Calculated properties

| Compound | Symmetry | Case | Method | Remark | Result |
|---|---|---|---|---|---|
| thermal ALD, film: CoSi2, starting surface: CoSi2(110), mixed Co/Si termination, pulse sequence: CoCl2, SiH4, H2 | - | doses: 10 Pa for 2 s then 100 Pa for 10 s then 100 Pa for 10 s, with 5 s purges | a mean-field microkinetic model on rev-vdW-DF2 (worse than guessing on published processes) | this model missed its lab check; growth may be false or begin too cold, as the functionals may put it too far downhill; growth from the precursor alone may be false; unlimited, CVD-like growth from an endless supply of gas, with solid CoCl2 favoured; the amount may depend on the film's assumed reach; growth may be false, as a reactant would probably just condense | net Co loading per cycle at T = 200 °C 38 atoms/nm²; net Si loading per cycle at T = 200 °C 76 atoms/nm² |
| diffusion of the Si vacancy along the coincidence interface of tetragonal MoSi2(110) with Ta-terminated WC-type TaN(0001) | - | matched at 4:9 surface cells, rotated by 0.1°, TaN strained by 2.8% and 2.5% | PBEsol | the same calculation in r2SCAN missed its lab check; an idealized interface | defect segregation energy with respect to bulk MoSi2 (negative = bound) -1.38 eV |
| 4H-SiC(000-1) with a monolayer of H (one on each outermost C atom) | - | etch step (*Si)CH3 + *Si-H → *Si-*Si + CH4(g) (CH4 leaving, with a neighbour's H; once the site has reacted with 2 H2), 0.98 nm² cell | transition-state theory on r2SCAN+rVV10 | this method missed its lab check on barriers; on the hexagonally stacked one of this polytype's two terraces | decadic logarithm of the rate coefficient in s⁻¹ for passage over the barrier at 25 °C -8.2; decadic logarithm of the rate coefficient in s⁻¹ for passage over the barrier at 250 °C 1.4; decadic logarithm of the rate coefficient in s⁻¹ for passage over the barrier at 600 °C 6.5 |
| a single Ni adatom at a B step (with a triangular microfacet) of Cu(111) | - | - | transition-state theory on r2SCAN+rVV10 | this method missed its lab check on barriers | step-edge diffusion hop rate per path along the lower side of the step at 25 °C 5.3e+06 s⁻¹; step-edge diffusion hop rate per path along the lower side of the step at 100 °C 7.3e+07 s⁻¹; step-edge diffusion hop rate per path along the lower side of the step at 250 °C 1.5e+09 s⁻¹; step-edge diffusion hop rate per path along the lower side of the step at 400 °C 7.8e+09 s⁻¹ |
| CH3CH2OH* + Br* → CH3CH2O* + HBr* over Mo(110) at an Br precoverage of 5.3 per nm² | - | 1.12 nm² cell | optB88-vdW//rev-vdW-DF2 | not checked against measurements; the layer rearranges into a higher form than its reference, and a lower one may exist | energy change of the surface reaction, each species adsorbed on its own 0.81 eV |
| Al-adatom defect on free-standing monolayer SnS in the puckered phase | - | - | HSE06 | not checked against measurements | formation energy of the neutral defect relative to bulk fcc Al 1.84 eV |
| CuI dissociation (CuI* → Cu* + I*) on Al-terminated θ-CuAl2(001) carrying 6.2 preadsorbed C2H5 per square nanometre | - | 1.46 nm² cell | r2SCAN+rVV10//rev-vdW-DF2 | the same calculation in rev-vdW-DF2 missed its lab check on clean surfaces' barriers; the surface itself rearranges; the layer rearranges into a higher form than its reference, and a lower one may exist; the layer has a lower arrangement that the search missed; the barrier may be too high, as the path starts above the reactants' lowest state; the saddle has no imaginary mode on a rigid slab | transition-state energy relative to the adsorbed reactant 0.73 eV |
| Si vacancy near the relaxed Si0.25Ge0.75(001)/SiO2 interface | - | 8.0 Å into the Si0.25Ge0.75 from interface 1, at a site bonded to 3 Ge + 1 Si | HSE06 | one site in one model; the carrier is trapped on other atoms nearby; this method missed its lab check | Fermi-contact term A_iso for Ge-73, atom of highest spin density, q = +1 -149.1 MHz |
| rutile tin dioxide | P4_2/mnm | Ca substituting for Sn (Ca_Sn), net spin 1 μB at charge -1 and 0 μB at charge -2 | DD-r2SCAN + one-dimensional multiphonon theory with HSE06 coupling | the carrier changes its orbital on the way; other routes probably dominate; such values missed their lab check badly, and real capture can be far faster | direct MPE electron capture cross section at 300 K (initial charge -1) 1.8e-22 cm² |
| Al(C2H5)3 adsorbed on Al-terminated RuAl(100) carrying 2.5 preadsorbed C2H5C5H4 per nm² | - | 1.61 nm² cell | optB88-vdW//rev-vdW-DF2 | the same calculation in rev-vdW-DF2 missed its lab check on clean surfaces | ΔE_ads (negative for stable adsorption) -1.01 eV |
| luzonite Ga0.75Al0.25As | P-43m | Hf substituting for Ga (Hf_Ga), an ordered alloy | r2SCAN | - | number of unpaired electrons in the +1 charge state 0.0; number of unpaired electrons in the 0 charge state 1; Hf site-projected magnetic moment inside the PAW augmentation sphere, defect charge 0 0.46 μ_B |
| fluorinated monoclinic ZrO2(-111), with 18.0 F per nm² | - | reaction Zr(OH)2* + 2 F* → Zr vacancy + ZrF2(OH)2(g) at a top Zr atom (originally bonded to 6 F; already out on the surface, 6.4 Å from its lattice site), in a rebuilt form of the surface, 1.33 nm² cell | HSE06-D3(BJ)//r2SCAN+rVV10 | not checked against measurements; a state may be metastable; includes a rearrangement of the surface; the surface has many rebuilt forms, and lower ones may exist; the surface is metastable, as it has a lower form | ΔE_des of the etch product 3.03 eV |
| amorphous In-Zn-O with In:Zn = 2:1 | - | O atom (bonded to 2 In and 2 Zn; 3.52 Å from the defect) at an O vacancy (charge 0; the missing O was bonded to 2 In and 1 Zn; nearest metals In at 1.5 Å, In at 1.9 Å, Zn at 2.1 Å, Zn at 3.6 Å and In at 3.6 Å) | HSE06 on r2SCAN geometries | such values missed their lab check; a learned potential made the glass; includes a lasting rearrangement of the glass | ¹⁷O C_Q 3.73 MHz |
| (101) face of low cristobalite (SiO2) bearing 4.9 F atoms per nm² | - | etch step (*O)2SiF2 + HF(g) + NH3(g) → (*O)SiF3 + *OH + NH3(g) (HF breaking the Si-O back bond, with NH3 as the proton's relay; once the site has reacted with 1 HF), 1.63 nm² cell | r2SCAN+rVV10 | - | ΔE_ZPE (coadsorption of both molecules, before reaction) 0.16 eV; ΔZPE of reaction (isolated reactants to isolated products) 0.10 eV |
| amorphous Ga-Zn-O with Ga:Zn = 5:1 | - | O atom (bonded to 1 Ga and 2 Zn; 2.90 Å from the defect) at an O vacancy holding two H (charge 0; as two H on metals; the missing O was bonded to 2 Ga and 1 Zn; nearest metals Ga at 1.7 Å, Ga at 1.9 Å, Zn at 2.0 Å, Ga at 3.0 Å and Ga at 3.2 Å) | LAK on r2SCAN geometries | such values missed their lab check; a learned potential made the glass | ¹⁷O C_Q 4.80 MHz |
| hexagonal aluminum nitride | P6_3mc | Cr on Al's site at the threading screw (c-type) dislocation, Burgers vector [0001], line along [0001], lowest core structure found, one defect per 10.0 Å of line | r2SCAN | this method missed its lab check in Si | segregation energy from the bulk (charge state 0) to the dislocation core (charge state -1), Fermi level at mid-gap, sign chosen so that positive means attraction 2.18 eV; segregation energy to the dislocation for charge state +1, sign chosen so that positive means attraction 1.44 eV; segregation energy to the dislocation for charge state 0, sign chosen so that positive means attraction 2.04 eV; segregation energy to the dislocation for charge state -1, sign chosen so that positive means attraction 3.00 eV; segregation energy to the dislocation for charge state -2, sign chosen so that positive means attraction 4.28 eV |
| interstitial O near the interface of amorphous HfO2 on amorphous Al2O3 | - | 1.8 Å into the amorphous HfO2 from interface 1, bonded to 2 Al + 1 O at charge +2, bonded to 4 Al at charge -2, Fermi level at the VBM of amorphous HfO2, against O2 molecules | r2SCAN | one site in one model; the defect moves or rebonds away from this site; its depth differs with its charge; not checked against measurements | formation energy of the defect with charge q = +2 0.91 eV |
| cubic Y2O3 | Ia-3 | Zr on Y's site next to a vacancy of O, in its lowest form at each charge | DD-r2SCAN | the supercell may bias an open shell's anisotropy; not checked against measurements | minimum dE_f/dε over defect orientations for biaxial tensile strain in the (001) plane, charge state 0 19 meV/%; upper bound over defect orientations of the formation energy change per unit tensile biaxial strain in the (001) plane, defect charge 0 35 meV/%; dE_f/dε for uniaxial stress ∥ [110] (ε > 0 in tension, q = 0, min. over orientations) -7 meV/%; strain derivative of the defect formation energy for uniaxial stress along [110] (tensile strain positive), charge state 0, maximum over defect orientations 36 meV/% |
| gas-phase dissociative ionization e⁻ + ZrPh(OMe)3 → Zr(OMe)3 + Ph⁺ + 2 e⁻ | - | - | B2GP-PLYP-D3(BJ)//ωB97X-D3(BJ) | not checked against measurements | thermochemical threshold at 0 K 11.79 eV |
| initially bare Si(111), with adatoms and rest atoms (2×2), then modified (added H: 2.6 per nm²) | - | recoil ejection of SiH from the surface, kick along the outward normal to the group SiH as a whole, which has 3 Si-Si bonds to the surface and whose Si lies 2.86 Å below the highest atom, 1.54 nm² cell at 0 K | r2SCAN molecular dynamics | this method missed its lab check on differences between elements' cohesive energies | min. recoil energy required for ejection 8.70 eV; threshold recoil energy divided by the unrelaxed removal energy 1.24 |
| the aqueous reaction H2O + Hf(OH)3(NHHfF3) → Hf(OH)3(NH2) + HfF3(OH) | - | undissociated molecules at 1 mol/L in pure water, no explicit solvent | LC-ωPBE-D3(BJ)/SMD//B3LYP-D4 | checked against only a few measurements | Gibbs free energy change for the reaction at 25 °C -59.4 kJ/mol |
| Ta-doped β-Ga2O3 (C2/m, 8.33% of Ga sites substituted, 3.2×10²¹ cm⁻³) | - | periodic array of neutral dopants, site beside 6 O, at the undoped r2SCAN lattice, site symmetry m, no spin-orbit coupling | TASK on r2SCAN geometries | not checked against measurements; dopant states pin the Fermi level, so the carrier count is an estimate | mean energy of the lowest Ta d majority-channel level in the conduction band above the VB edge 4.41 eV; bottom edge of the lowest Ta d level (majority spin) in the CB relative to the VBM 4.14 eV; top of the lowest spin-majority Ta d-derived band in the CB, measured from the VBM 4.63 eV; filling fraction of the lowest majority-spin Ta d level resonant with the conduction band 100 %; percentage of the lowest majority-spin Ta d level in the conduction band residing on Ta 77 % |
| reaction AlH2(EtCp)* → AlH(EtCp)* + H* on Al-terminated Ni2Al3(10-11) | - | - | rev-vdW-DF2 | - | Al–H distance in the transition state, breaking bond 2.56 Å; abs(ν_imag) at the TS, rigid slab 33 cm^-1; q_Bader(ads) at the TS -1.31 e; change in forward activation energy on including zero-point energy 0.03 eV |
| GaSb (F-43m) with Ge replacing 3.12% of the Sb atoms (5.5×10²⁰ cm⁻³) | - | periodic array of neutral dopants, at the undoped r2SCAN+rVV10 lattice, no spin-orbit coupling | r2SCAN | not checked against measurements | carrier group velocity at the Fermi surface divided by that of the pristine host band, corrected for the array's zone folding 1; unfolded-band spectral weight at kF 99 %; relative Ge weight in the band's Fermi-surface states 2.3 %; fraction of the band on the replaced host atom prior to doping, at the Fermi surface 2.4 % |